DFT results

## the reaction hfac* + O* → CF3C(O)CC(CF3)O* + OH* on Ru(0001), hfac: hexafluoroacetylacetonate
harmonic transition-state theory on rev-vdW-DF2 results
remark: this method missed its lab check on barriers; a much lower path may exist
base-10 logarithm of the per-site forward rate constant in s⁻¹ at 200 °C and unit coverages: -5.4
base-10 logarithm of the per-site forward rate constant in s⁻¹ at 300 °C and unit coverages: -2.0
base-10 logarithm of the per-site forward rate constant in s⁻¹ at 400 °C and unit coverages: 0.4
lg(k_rev/s⁻¹) at 300 °C, site-normalised, unit coverages: 3.1

## substitutional Zn at the Si site 2.1 Å below the Sc-terminated ScSi(010) surface, axes c < a < b
BEEF-vdW on rescaled rev-vdW-DF2 geometries results
remark: the same calculation in rev-vdW-DF2 missed its lab check on pure metals; run without spin, though it may be magnetic
substitution energy of Zn for Si relative to bulk Zn and bulk Si: 0.94 eV

## clean Pt(111), reaction [C5H14NSi]* + Hf(NMe2)4 → NMe2* + [C5H14NSi]Hf(NMe2)3* (Hf(NMe2)4 = tetrakis(dimethylamido)hafnium) at a full inhibitor layer of (dimethylamino)trimethylsilane (bound by SiMe3(NMe2) → SiC5H14N* + ½ H2; 1.8 per nm²), 1.67 nm² slab cell, gas phase at 10 Pa
transition-state theory on r²SCAN+rVV10 results
remark: not checked against measurements; with estimated vibrations
log10 of the prefactor of the reaction from the adsorbed state in s⁻¹ at 250 °C: 9.2
log10 k_fwd (k_fwd in s⁻¹, adsorbed reactant) at 250 °C: -6.4

## surface reaction MoO2I_ads → MoOI_ads + O_ads on single-crystal Mo(110)
optB88-vdW//rev-vdW-DF2 results
remark: the same calculation in rev-vdW-DF2 missed its lab check; a bond is so stretched that an adsorbate may be little more than its pieces; the saddle has no imaginary mode on a rigid slab; an earlier saddle may be higher
forward barrier E_a,fwd, referenced to the adsorbed reactant: 0.26 eV

## hexagonal Hf5Ge3 (No. 193), structure optimized with r2SCAN
r²SCAN + SOC + Boltzmann transport with a constant mean free path results
remark: not checked against measurements
transverse orbital magnetoresistance Δρ/ρ at Bλ = 100 T nm (averaged over three axes): 1.9 %
transverse orbital magnetoresistance Δρ/ρ at Bλ = 1000 T nm (averaged over three axes): 42 %
longitudinal Lorentz-force magnetoresistance Δρ/ρ_0 (three-axis mean, B × mean free path = 100 T nm): 0.76 %
longitudinal Lorentz-force magnetoresistance Δρ/ρ_0 (three-axis mean, B × mean free path = 1000 T nm): 15 %

## the gas-phase oxidative addition Rh(EtCp)(CO) + SiH4 → RhH(EtCp)(SiH3)(CO)
PW6B95-D3(BJ)//ωB97X-D3(BJ) results
remark: the same calculation in ωB97M-V missed its lab check on transition metals' reaction enthalpies
ΔH_rxn at 298 K: -194.5 kJ mol⁻¹

## In–Sb bond cleavage in InCl2(H2O)-SbH2 (a cluster model of InSb) by HBr in aqueous solution, 3 additional explicit water molecules, 1 M preassociated etchant, incoming ligand binds to the metal first
PBE0-D3(BJ)/SMD//B3LYP-D4 results
remark: this method missed its lab check; the metal has fewer neighbors than in many solids, so may react far more easily than its film; the metal may hold too few waters; ωB97M-V's barriers on metals are below measured ones
Δ‡G at 25 °C (greatest increase from the reactants or any preceding local minimum): 81.5 kJ mol⁻¹
log10 of the Eyring rate constant per bond (s⁻¹) at 25 °C and 1 M preassociated etchant: -1.5

## monoclinic IGZO (No. 10), vanadium at the Ga position, cation-ordered structure, total magnetic moment 0 μB for q = +2 and 1 μB for q = +1
DD-r²SCAN + one-dimensional multiphonon theory with HSE06 coupling results
remark: other routes probably dominate; such values missed their lab check badly, and real capture can be far faster
direct multiphonon electron capture cross-section at 300 K, charge state +2: 3.8e-20 cm²